DFT results

According to rev-vdW-DF2, the decomposition of surface-bound MoF5 to surface-bound MoF4 and F on Mo(110) with 10.7 coadsorbed H atoms per nm² (slab area 1.12 × 10⁻¹⁴ cm² per cell) has a breaking Mo-F bond distance at the TS of 2.14 angstrom, a magnitude of the imaginary frequency at the transition state in the rigid-slab approximation of 29 cm-1, a net charge on the adsorbate at the saddle point (Bader partitioning) of -1.46 e and a ZPE(TS) − ZPE(reactant state) of -0.01 eV.